Simulation summary

With r²SCAN, we obtain for a (0 0 1)-oriented tetragonal Au2SrSi2 surface [I4/mmm] (outermost layer half a plane of Sr, subsurface Si) an outward relaxation of surface Sr atoms relative to the slab center of -0.25 Å.
With r²SCAN, we obtain for a (10-14)-oriented hexagonal PtYAs surface [P6_3/mmc] (outermost layer PtAs, subsurface PtAs and 4 Y) an outward relaxation of surface As atoms relative to the slab center of -0.04 Å and an outward relaxation of surface Pt atoms relative to the slab center of -0.49 Å.
With r²SCAN, we obtain for the (110) surface of Ba3Ta4O12 [Im-3m] (ending in half a plane of Ba2Ta2O2 over 4 O) an outward relaxation of surface Ta atoms relative to the slab center of -0.48 Å, an outward relaxation of surface Ba atoms relative to the slab center of 0.15 Å and an outward relaxation of surface O atoms relative to the slab center of 0.85 Å.
Calculations on the (100) surface of C11H18CdO10 [P-1] (ending in O over H (out of CH2O), O, CH (out of CH2O), HO (out of CH2O), CHO (out of CH2O) and H) with r2SCAN+rVV10 yield an outward relaxation of surface O atoms relative to the slab center of -0.73 Å.
With r2SCAN+rVV10, we obtain for a (11-20)-oriented rhombohedral CH3O3PPb surface [R-3] (outermost layer H, subsurface half a plane of H and C) an outward relaxation of surface H atoms relative to the slab center of -0.12 Å.
Calculations on a (10-10)-oriented hexagonal Sn3Zr5P surface [P6_3/mcm] (outermost layer Sn, subsurface Zr) with r²SCAN yield an outward relaxation of surface Sn atoms relative to the slab center of 0.05 Å.
With r²SCAN, we obtain for a (0001)-oriented rhombohedral Al7Au3Dy surface [R-3c] (outermost layer half a plane of Dy, subsurface 3 Al) an outward relaxation of surface Dy atoms relative to the slab center of -0.21 Å.
With r²SCAN, we obtain for a (0 1 0)-oriented monoclinic Sc6GeS5 surface [C2/m] (outermost layer Sc2S2, subsurface Sc2GeS) an outward relaxation of surface Sc atoms relative to the slab center of -0.19 Å and an outward relaxation of surface S atoms relative to the slab center of 0.06 Å.
With r²SCAN, we obtain for a (1 1 0)-oriented tetragonal AlGaTeO6 surface [P4_2nm] (outermost layer 3 O, subsurface Ga2Al2Te2O6) an outward relaxation of surface O atoms relative to the slab center of 0.06 Å.
Calculations on the (210) surface of EuAl2Ge [Pnma] (ending in Al over Ge) with r²SCAN yield an outward relaxation of surface Al atoms relative to the slab center of -0.02 Å.
Calculations on a (0 0 1)-oriented monoclinic Sc4TeSe surface [P2_1/m] (outermost layer Te, subsurface Sc) with r²SCAN yield an outward relaxation of surface Te atoms relative to the slab center of 0.05 Å.
Calculations on the (101) surface of Nd2Te3 [Pnma] (ending in Te over Te and Te) with r2SCAN+rVV10 yield an outward relaxation of surface Te atoms relative to the slab center of -0.03 Å.
With r²SCAN, we obtain for the (101) surface of ZrGeO4 [I41/amd] (ending in Zr over 2 O) an outward relaxation of surface Zr atoms relative to the slab center of -0.39 Å.
With r²SCAN, we obtain for a (1 1 0)-oriented tetragonal Cr4KO8 surface [I4/m] (outermost layer half a plane of K, subsurface O) an outward relaxation of surface K atoms relative to the slab center of -0.31 Å.
With r²SCAN, we obtain for a (0 0 1)-oriented orthorhombic PtCaGe2 surface [Cmcm] (outermost layer half a plane of CaGe2, subsurface Ge) an outward relaxation of surface Ca atoms relative to the slab center of -0.13 Å.
With r²SCAN, we obtain for the (112) surface of ZrCuGeP [P4/nmm] (ending in P over Zr2Cu2Ge2) an outward relaxation of surface P atoms relative to the slab center of -0.01 Å.
With r2SCAN+U, we obtain for a (0 1 1)-oriented monoclinic Mn3As2O8 surface [P2_1/c] (outermost layer half a plane of O, subsurface Mn, half a plane of O and As) an outward relaxation of surface O atoms relative to the slab center of 0.13 Å.
Calculations on the (001) surface of In2S3 [I41/amd] (ending in 2 S over 2 In, 2 S and In) with r²SCAN yield an outward relaxation of surface S atoms relative to the slab center of 0.16 Å.
Calculations on the (010) surface of Ca2Zn2Bi3 [C2/m] (ending in Ca2Zn2Bi3 over Ca2Zn2Bi3) with r2SCAN+rVV10 yield an outward relaxation of surface Bi atoms relative to the slab center of 0.22 Å.
With r²SCAN, we obtain for a (1 1 3)-oriented monoclinic Ni8Co3 surface [C2/m] (outermost layer Ni8Co3, subsurface Ni8Co3) an outward relaxation of surface Ni atoms relative to the slab center of -0.03 Å and an outward relaxation of surface Co atoms relative to the slab center of -0.05 Å.
With r²SCAN, we obtain for a (1 1 -1)-oriented monoclinic CoCaN3 surface [C2/m] (outermost layer N, subsurface N and CaCoN) an outward relaxation of surface N atoms relative to the slab center of -0.32 Å.
Calculations on a (1 0 1)-oriented tetragonal Ni2YGe2 surface [I4/mmm] (outermost layer half a plane of Y, subsurface Ni) with r²SCAN yield an outward relaxation of surface Y atoms relative to the slab center of -0.37 Å.
With r2SCAN+U, we obtain for a (1 0 0)-oriented tetragonal MoCrO4F surface [P4/nmm] (outermost layer O, subsurface CrMoO2F) an outward relaxation of surface O atoms relative to the slab center of -0.06 Å.
With r²SCAN, we obtain for a (1 0 3)-oriented tetragonal Pd2Fe surface [I4/mmm] (outermost layer Pd2Fe, subsurface Pd2Fe) an outward relaxation of surface Fe atoms relative to the slab center of -0.13 Å.
With r²SCAN, we obtain for a (0 1 0)-oriented orthorhombic ZnMgLa2S5 surface [Cmc2_1] (outermost layer S, subsurface S) an outward relaxation of surface S atoms relative to the slab center of -0.10 Å.
With r²SCAN, we obtain for a (1 0 0)-oriented cubic Mg23Th6 surface [Fm-3m] (outermost layer half a plane of Mg, subsurface Th) an outward relaxation of surface Mg atoms relative to the slab center of -0.34 Å.
Calculations on the (011) surface of KCuUS3 [Cmcm] (ending in Cu over 2 S) with r²SCAN yield an outward relaxation of surface Cu atoms relative to the slab center of -0.40 Å.
With r2SCAN+rVV10, we obtain for a (1 0 0)-oriented orthorhombic Bi2La4S9 surface [Pnma] (outermost layer half a plane of S, subsurface S, La, BiS, Bi, S, S, S, S, La, La, La, S, S, S, S, La, La, La, S, S, S, S, Bi, BiS, La, S, 2 S and S) an outward relaxation of surface S atoms relative to the slab center of -0.09 Å.
Calculations on a (1 3 1)-oriented monoclinic Sr5BaO6 surface [C2/m] (outermost layer Sr5BaO6, subsurface Sr5BaO6) with r²SCAN yield an outward relaxation of surface O atoms relative to the slab center of -0.10 Å, an outward relaxation of surface Sr atoms relative to the slab center of -0.06 Å and an outward relaxation of surface Ba atoms relative to the slab center of 0.16 Å.
With r²SCAN, we obtain for a (0 0 1)-oriented orthorhombic NiW3B3 surface [Cmcm] (outermost layer half a plane of Ni, subsurface WB) an outward relaxation of surface Ni atoms relative to the slab center of -0.12 Å.
With r²SCAN, we obtain for a (1 0 -2)-oriented monoclinic HfSe2O6 surface [P2_1/c] (outermost layer half a plane of HfSe2, subsurface O) an outward relaxation of surface Hf atoms relative to the slab center of -1.20 Å.
Calculations on a (1 0 0)-oriented orthorhombic NbTa2O7F surface [Cmmm] (outermost layer 2 O, subsurface Ta2NbO3F) with r²SCAN yield an outward relaxation of surface O atoms relative to the slab center of -0.03 Å.